Calculated properties

[hybrid DFT (HSE06)] rhombohedral ordered CdSe0.6Te0.4 (R3m, No. 160), uniaxial [0001] strain of -1.5%: lowest ω_opt(Γ) (< 0 if imaginary) = 22.36 cm⁻¹
[DFT (PBEsol)] trigonal ordered ZnSe0.375Te0.625 (P3m1, No. 156) (remark: without LO-TO splitting): maximum zone-center phonon frequency (no LO-TO splitting) = 230 cm⁻¹